## a bilayer of α-In2Se3 (fourfold side up) on α-In2Se3 (fourfold side down) sliding from AbBcA BaCcB to AbBcA CbAaC stacking, at -2% biaxial strain, sites lettered from the bottom, anions in capitals
LDA results
remark: the same calculation in r2SCAN+rVV10 missed its lab check; a layer's own planes slip at some shifts, so it may keep its form only by symmetry
width of a shear domain wall (Frenkel-Kontorova model): 3.39 nm